Computed values

Task: estimate the HSE06 result for LiNb2O5 in Cmcm.
Answer: atomic volume 12.5 A^3/atom

Q: What does r2SCAN+rVV10 give for Y₈TiN₆ in R3̄, #148?
A: The elongation ratio of the Wulff shape is 1, the degree of flatness of the equilibrium particle shape is 1.208, the area fraction of the dominant facet family in the Wulff shape is 55 %, the mean specific surface energy of the Wulff polyhedron is 1.24 J m⁻², the E_form (5 nm NP) is -1.330 eV/atom and the degree of sphericity of the equilibrium crystal habit is 0.90.